Calculated properties

scheelite CaWO4 (001) deposited on tetragonal AgTcO4 (001) was studied in r2SCAN+rVV10, where its interfacial work of separation equals 1.11 J/m², its shortest film–substrate distance equals 2.46 Å and its interfacial dipole shift equals 0.0303 eV.
P63/mmc Nb4AlC3(0001) on P-4m2 AlInAs2(112) [zincblende (110)] was studied in r2SCAN+rVV10 (remark: this method failed a lab check: work of separation), where its interfacial work of separation equals 2.64 J/m².
Fm-3m AgBr(100) on Cmc21 BaZnF4(010), fit 2 was studied in r2SCAN+rVV10, where its interfacial work of separation equals 0.345 J/m², its shortest film–substrate distance equals 2.52 Å and its interfacial dipole shift equals 0.329 eV.
bcc Mo (110) deposited on orthorhombic Sr2Ta2O7 (010) was studied in r2SCAN+rVV10 (remark: this method failed a lab check: work of separation), where its interfacial work of separation equals 1.14 J/m².
Within r2SCAN+rVV10, trigonal MgI2 (0001) deposited on hexagonal CdSe (11-20), fit 4 is found to have an interfacial work of separation of 0.160 J/m², a shortest film–substrate distance of 3.71 Å and an interfacial dipole shift of -0.140 eV.
Within r2SCAN+rVV10, fcc Pd (111) deposited on monoclinic NbSb2 (10-1) is found to have an interfacial work of separation of 2.57 J/m², a shortest film–substrate distance of 2.46 Å and a contact potential difference Φ(Pd) − Φ(NbSb2) of 0.483 eV.
vacancy-ordered double perovskite Cs2ZrCl6 (110) deposited on cubic Lu2Ti2O7 (110) was studied in r2SCAN+rVV10, where its interfacial work of separation equals 0.531 J/m², its shortest film–substrate distance equals 2.81 Å and its interfacial dipole shift equals 0.0555 eV.
cubic KMgF3 (100) deposited on tetragonal Sr2TiO4 (001) was studied in r2SCAN+rVV10, where its interfacial work of separation equals 1.97 J/m², its shortest film–substrate distance equals 1.99 Å and its interfacial dipole shift equals 0.945 eV.